Computed values

ordered Sn0.75Si0.25 [P-4m2, No. 115] by GFN1-xTB (tight binding) → enthalpy of mixing ΔH_mix with respect to pure Fd-3m silicon and Fd-3m tin 84.35 meV/atom